Calculated properties

At the r2SCAN+rVV10 shifted to the HSE06 gap level, monoclinic NaYI4 (space group P2/m) shows a RI at 589 nm (vibration direction 39° from a) of 2.06, a refractive index at 589 nm for light polarized along b of 2.10 and a principal index of refraction at λ = 589 nm with vibration direction 39° from c of 2.13.
According to r²SCAN, fcc yttrium has an interband ε_2 at 0.5 eV of 34, an interband ε_2 at 0.75 eV of 30, an interband ε_2 at 1 eV of 25, an interband ε_2 at 1.25 eV of 28, an interband ε_2 at 1.5 eV of 20 and an interband ε_2 at 2 eV of 16.
According to r2SCAN+rVV10, monoclinic IrNb3S8 (space group C2/m) has a Drude plasma frequency of 2.55 eV, a √⟨v_F²⟩ of 4.22 ×10⁵ m/s, a product of electrical resistivity ρ and carrier mean free path λ of 32.3 ×10⁻¹⁶ Ω m², a lowest free-carrier plasma energy of 1.09 eV, an ω_p,max of 3.06 eV and a ρ_0λ along the best axis of 22.2 ×10⁻¹⁶ Ω m².
At the r²SCAN level, orthorhombic ScNiAs (space group Pnma) (remark: metallic, and in good metals electrons carry most of the heat) shows a bulk/shear modulus ratio of 1.82, a longitudinal wave velocity of 6.06 km s⁻¹, a transverse elastic wave velocity v_t of 3.41 km s⁻¹, a Debye sound velocity v_D of 3.80 km s⁻¹, a θ_D of 457 K and a minimum phonon thermal conductivity of 1.2 W m-1 K-1.
At the r²SCAN level, tetragonal NaCuC2 (space group P4/mmm) shows an electron effective mass in the ab plane of 0.50 m0 and an electron effective mass along c of 0.22 m0.
At the r²SCAN level, orthorhombic Li2SnTeO6 (space group Pnn2) shows an occupation n_5s per Sn atom of 0.6, a tin 5s band centre (filled states only, valence band top at zero) of -6.40 eV, an occupation n_5p per Sn atom of 0.9, a tin 5p band centre (filled states only, valence band top at zero) of -3.90 eV, an occupation n_5s per Te atom of 0.7 and a tellurium 5s band centre (filled states only, valence band top at zero) of -9.37 eV.
At the r²SCAN level, Sc2WSi2 (space group P4/mbm) shows a Bader volume averaged over Sc sites of 10.6 Å^3, a Bader volume averaged over W sites of 23.4 Å^3 and a Bader volume averaged over Si sites of 20.4 Å^3.
According to r2SCAN+rVV10, monoclinic PbNp2Br8 (space group C2/m) has a calculated minimum direct band gap of 1.81 eV and a calculated band gap with SOC of 1.42 eV.
According to r²SCAN, Y2CSb (space group P63/mmc) has a DOS at the Fermi level (SOC included) of 0.28 per eV per atom.
At the r2SCAN+U level, CaFeF4 (space group C2/c) shows an average Bader charge of Ca of 1.70 e, an average Bader charge of Fe of 1.60 e and an average Bader charge of F of -0.82 e.
At the r²SCAN level, Ca2Cu3Ga5 (space group Ibam) shows an absorption cross section per unit volume of a small sphere in water from 400 to 700 nm of 24 μm²/μm³ and an absorption cross section per unit volume of a small sphere in water from 700 to 1350 nm of 4.4 μm²/μm³.
At the r2SCAN+U level, trigonal AgCoCrF6 (space group P-31c) shows a bulk modulus B_0 of 57 GPa.
According to r²SCAN, orthorhombic CaAuSi (space group Imm2) has an electric field gradient V_zz at Si of 2.24 ×10²¹ V/m² and an asymmetry parameter of the electric field gradient at Si of 0.02.
According to r²SCAN, triclinic silver(II) disulfate (space group P-1) has an electron effective mass at 13° from [1−1−1] of 1.4 m0, an electron effective mass at 18° from [1−11] of 3.7 m0 and an electron effective mass at 14° from [110] of 30 m0.
According to r²SCAN, V12SnGe3 (space group Pmmm) has a net spin magnetisation including spin-orbit coupling of 1.81 μB per formula unit.
At the r²SCAN level, La2NiGa (space group P21/m) shows a spectral reflectance R(λ) at 450 nm of 52 %, a spectral reflectance R(λ) at 550 nm of 55 %, a spectral reflectance R(λ) at 633 nm of 54 % and a spectral reflectance R(λ) at 650 nm of 55 %.
At the r²SCAN level, tetragonal KBa2Nb3O10 (space group P4/mmm) shows a calculated minimum direct band gap of 2.33 eV.
At the r²SCAN level, cubic NbFeIrAl (space group F-43m) shows a size of the spin moment per iron atom with spin-orbit interaction included of 2.12 μB.
According to r2SCAN+rVV10 shifted to the HSE06 gap, NaLa2USe6 (space group R3) has a refractive index n (λ → ∞) of 2.48, an optical dielectric constant of 6.16, an index of refraction n for 589 nm light of 2.72, a static electronic birefringence of 0.019, a birefringence at 589 nm of 0.006 and a lowest photon energy with direct absorption coefficient α_dir ≥ 1 μm⁻¹ of 2.64 eV.
At the r²SCAN level, tetragonal Mg5Pd4Zn4 (space group I4/m) shows an unscreened free-carrier plasma energy ħω_p of 5.91 eV, a minimum unscreened ħω_p over polarizations of 5.59 eV, a lowest plasmon energy ħω_pl of 9.82 eV, a −ε′/ε″ (633 nm) of 1.5, a solar-weighted absorptance of an optically thick sample of 22 % and a daylight transmittance of a 10 nm film of 33 %.
At the HSE level, triclinic C26H22N4O6 (space group P-1) shows a calculated minimum direct band gap of 2.67 eV and a calculated band gap with SOC of 2.67 eV.
According to HSE, triclinic C12H10Br3N3O2 (space group P-1) has a calculated bandgap energy of 1.9 eV.
At the r²SCAN level, trigonal CsKTcF6 (space group P-31c) shows an energy separation between the spin-up and spin-down valence band maxima of 2.74 eV and an onset of opposite-spin states above the bottom of the conduction band of 1.38 eV.
At the r2SCAN+U level, monoclinic Na3V(BO3)(PO4) (space group P21/m) shows an electron effective mass along [010] of 4.3 m0.